DFT results

Formula & Symmetry & Case & Method & Atomic volume [Å3/atom] \\
\hline
ordered Mg₀.₂Hg₀.₆Zn₀.₂Te & R3m & uniaxially strained by +1.2% along [112̄0] & r²SCAN & 33.9 \\